Computed values

Within ωB97M-V//ωB97X-D3(BJ), the gas-phase dissociative electron attachment e⁻ + MoBr2(CO)4 → MoBr(CO)4 + Br⁻ (remark: not checked against measurements) is found to have a thermodynamic threshold energy at 0 K of -0.58 eV. the dissociative attachment process e + TeCl(NH2) → Cl⁻ + Te(NH2) in the gas phase was studied in CCSD(T)//ωB97X-D3(BJ) (remark: not checked against measurements), where its thermodynamic threshold energy at 0 K equals -0.78 eV. the CF⁺ + C + 2e⁻ channel in electron ionization of gaseous C2F (parent molecule: fluoroethynyl radical) was studied in r2SCAN-D4//ωB97X-D3(BJ) (remark: not checked against measurements), where its thermodynamic threshold energy at 0 K equals 14.87 eV. Within PBE0-D3(BJ)//ωB97X-D3(BJ), the gas-phase ion-pair formation e⁻ + Mo(CNMe) → Mo⁺ + CNMe⁻ (as loosely held pieces) + e⁻ (CNMe: methyl isocyanide) (remark: not checked against measurements; a ground state's spin is unsure) is found to have a thermodynamic threshold energy at 0 K of 8.31 eV. the gas-phase dissociative ionization e⁻ + CoOBr2 → CoBr2 + O⁺ + 2 e⁻ was studied in ωB97M-V//ωB97X-D3(BJ) (remark: not checked against measurements; unsure, as CCSD(T) disagrees), where its thermodynamic threshold energy at 0 K equals 15.15 eV. the gas-phase dissociative ionization e⁻ + Ni(acac)2 → Ni(acac) + acac⁺ (rearranged) + 2 e⁻ (acac: acetylacetonato) was studied in ωB97M-V//ωB97X-D3(BJ) (remark: not checked against measurements; a ground state's spin is unsure; spin-contaminated), where its thermodynamic threshold energy at 0 K equals 12.02 eV. the gas-phase dissociative ionization e⁻ + MoCp2Br2 → MoCpBr2 + Cp⁺ + 2 e⁻ was studied in B2GP-PLYP-D3(BJ)//ωB97X-D3(BJ) (remark: not checked against measurements), where its thermodynamic threshold energy at 0 K equals 11.44 eV. the dissociative attachment process e + B2Cl4 → BCl2 + BCl2⁻ in the gas phase (parent molecule: diboron tetrachloride) was studied in r2SCAN-D4//ωB97X-D3(BJ) (remark: not checked against measurements), where its thermodynamic threshold energy at 0 K equals 2.85 eV. Within r2SCAN-D4//ωB97X-D3(BJ), the gas-phase ion-pair formation e⁻ + Re(NH2) → Re⁺ + NH2⁻ + e⁻ (remark: not checked against measurements) is found to have a thermodynamic threshold energy at 0 K of 9.67 eV. the gas-phase dissociative electron attachment e⁻ + RuCpH(CO) → RuH(CO)⁻ + Cp was studied in r2SCAN-D4//ωB97X-D3(BJ) (remark: not checked against measurements; a ground state's spin is unsure), where its thermodynamic threshold energy at 0 K equals 2.96 eV. the ionizing collision of an electron with a free ZrCl3(OSiH3) molecule producing ZrCl2(OSiH3) + Cl⁺ + 2e was studied in r2SCAN-D4//ωB97X-D3(BJ) (remark: not checked against measurements), where its thermodynamic threshold energy at 0 K equals 18.05 eV. the gas-phase dissociative electron attachment e⁻ + HfCl2(OtBu) → HfCl(OtBu)⁻ + Cl was studied in PBE0-D3(BJ)//ωB97X-D3(BJ) (remark: not checked against measurements), where its thermodynamic threshold energy at 0 K equals 4.47 eV. Within ωB97M-V//ωB97X-D3(BJ), the gas-phase dissociative electron attachment e⁻ + [Cu(iPr-amd)]2 → Cu(iPr-amd)⁻ (rearranged) + Cu(iPr-amd) (iPr-amd: N,N'-diisopropylacetamidinato) (remark: not checked against measurements) is found to have a thermodynamic threshold energy at 0 K of 3.33 eV. the gas-phase ion-pair formation e⁻ + AsH2(tBu) → AsH2⁻ + tBu⁺ + e⁻ was studied in B2GP-PLYP-D3(BJ)//ωB97X-D3(BJ) (remark: not checked against measurements), where its thermodynamic threshold energy at 0 K equals 7.97 eV. Within ωB97M-V//ωB97X-D3(BJ), the gas-phase dissociative electron attachment e⁻ + AlCl2(SMe) → AlCl2 + SMe⁻ (remark: not checked against measurements) is found to have a thermodynamic threshold energy at 0 K of 2.03 eV. Within CCSD(T)//ωB97X-D3(BJ), the gas-phase dissociative ionization e⁻ + MeCpH → C5H5 (SMILES [C]1=CC=CC1) + CH3⁺ + 2 e⁻ (parent molecule: 1-methylcyclopentadiene) is found to have a thermodynamic threshold energy at 0 K of 14.38 eV. Within r2SCAN-D4//ωB97X-D3(BJ), the gas-phase dissociative ionization e⁻ + Ir(MeCp)(CO) → Ir(CO) + MeCp⁺ + 2 e⁻ (remark: not checked against measurements; a ground state's spin is unsure) is found to have a thermodynamic threshold energy at 0 K of 11.05 eV. Within CCSD(T)//ωB97X-D3(BJ), the electron-attachment-induced fragmentation of vapor-phase ReO2Cl into ReOCl⁻ and neutral O (remark: not checked against measurements; some of this molecule's thresholds have a large triples correction) is found to have a thermodynamic threshold energy at 0 K of 4.62 eV. the reaction Pt(OH)(g) + e⁻ → Pt(g) + OH⁺(g) + 2e⁻ was studied in B2GP-PLYP-D3(BJ)//ωB97X-D3(BJ) (remark: not checked against measurements; a ground state's spin is unsure), where its thermodynamic threshold energy at 0 K equals 15.92 eV. ZnF2⁻ production from (ZnF2)2(g) by electron attachment with loss of neutral ZnF2 was studied in B2GP-PLYP-D3(BJ)//ωB97X-D3(BJ) (remark: not checked against measurements), where its thermodynamic threshold energy at 0 K equals 0.42 eV. Within r2SCAN-D4//ωB97X-D3(BJ), the gas-phase ion-pair formation e⁻ + Ni(MeCp)(OH) → Ni(OH)⁺ + MeCp⁻ + e⁻ (remark: not checked against measurements) is found to have a thermodynamic threshold energy at 0 K of 10.42 eV. the gas-phase dissociative ionization e⁻ + Si2 → Si⁺ + Si + 2 e⁻ (parent molecule: disilicon) was studied in CCSD(T)//ωB97X-D3(BJ) (remark: not checked against measurements), where its thermodynamic threshold energy at 0 K equals 11.33 eV. the polar dissociation of an isolated BiH3 molecule to BiH2⁺ and H⁻ by electron impact was studied in CCSD(T)//ωB97X-D3(BJ) (remark: not checked against measurements), where its thermodynamic threshold energy at 0 K equals 9.85 eV. the dissociative attachment process e + MoFCl4 → F⁻ + MoCl4 in the gas phase was studied in PBE0-D3(BJ)//ωB97X-D3(BJ) (remark: not checked against measurements), where its thermodynamic threshold energy at 0 K equals 0.01 eV. the gas-phase dissociative ionization e⁻ + BCl3(NHMe2) → BCl2(NHMe2)⁺ + Cl + 2 e⁻ was studied in B2GP-PLYP-D3(BJ)//ωB97X-D3(BJ) (remark: not checked against measurements), where its thermodynamic threshold energy at 0 K equals 10.08 eV. Within PBE0-D3(BJ)//ωB97X-D3(BJ), the gas-phase dissociative ionization e⁻ + GeMe3(NHMe) → GeMe3⁺ + NHMe + 2 e⁻ (remark: not checked against measurements) is found to have a thermodynamic threshold energy at 0 K of 9.60 eV. the dissociative attachment process e + SiHI → H⁻ + SiI in the gas phase was studied in PBE0-D3(BJ)//ωB97X-D3(BJ) (remark: not checked against measurements), where its thermodynamic threshold energy at 0 K equals 2.31 eV. the gas-phase dissociative electron attachment e⁻ + Mo(NtBu)2Me2 → Mo(NtBu)2Me + CH3⁻ was studied in ωB97M-V//ωB97X-D3(BJ) (remark: not checked against measurements), where its thermodynamic threshold energy at 0 K equals 2.89 eV. the ionizing collision of an electron with a free GaI3 molecule producing GaI2 + I⁺ + 2e was studied in PBE0-D3(BJ)//ωB97X-D3(BJ) (remark: not checked against measurements), where its thermodynamic threshold energy at 0 K equals 13.13 eV. Within B2GP-PLYP-D3(BJ)//ωB97X-D3(BJ), the gas-phase ion-pair formation e⁻ + GeCl3(NHMe) → GeCl3⁻ + NHMe⁺ (rearranged) + e⁻ (remark: not checked against measurements) is found to have a thermodynamic threshold energy at 0 K of 5.50 eV. Within CCSD(T)//ωB97X-D3(BJ), Rh⁺ production in the gas phase through e⁻ + RhCl → Rh⁺ + Cl + 2e⁻ (remark: not checked against measurements; an atom's spin-orbit lowering may be too small) is found to have a thermodynamic threshold energy at 0 K of 10.90 eV. Within CCSD(T)//ωB97X-D3(BJ), the gas-phase EI fragmentation pathway Rh(CO)(NO) + e⁻ → [Rh(NO)]⁺ + CO + 2e⁻ (remark: not checked against measurements; some of this molecule's thresholds have a large triples correction; spin-contaminated) is found to have a thermodynamic threshold energy at 0 K of 10.03 eV.